chalcopyrite-type CuPN2, (110) in-plane biaxial strain of -2.4%
functional: r²SCAN-L
volume: 9 Å³ per atom